{"compound": "Zn3Au2Ca", "space_group": "No. 191", "system": "(10-10) facet", "method": "r2SCAN meta-GGA", "surface energy γ [J/m²]": 0.99}
{"compound": "Al2Ni", "space_group": "No. 139", "system": "(211) facet, ISPIN = 1", "method": "r2SCAN meta-GGA", "surface energy γ [J/m²]": 1.77}
{"compound": "W3Sr5O14", "space_group": "No. 41", "system": "(010) facet", "method": "r2SCAN meta-GGA", "surface energy γ [J/m²]": 0.80}
{"compound": "low-temperature monoclinic bismuth(III) phosphate", "system": "(021) facet", "method": "r2SCAN meta-GGA", "remark": "perhaps lowered by a distortion", "surface energy γ [J/m²]": 0.56}
{"compound": "TiVGaN", "space_group": "P63mc", "system": "(10-10) surface", "method": "DFT (PBEsol)", "surface energy γ [J/m²]": 1.81}
{"compound": "Ir8Fe3", "space_group": "No. 12", "system": "(10-1) facet", "method": "r2SCAN meta-GGA", "surface energy γ [J/m²]": 2.75}
{"compound": "CuLaTeS", "space_group": "No. 14", "system": "(011) facet", "method": "r2SCAN meta-GGA", "surface energy γ [J/m²]": 0.56}
{"compound": "tellurium hexafluoride", "space_group": "No. 62", "system": "(001) facet", "method": "r²SCAN+rVV10", "surface energy γ [J/m²]": 0.14}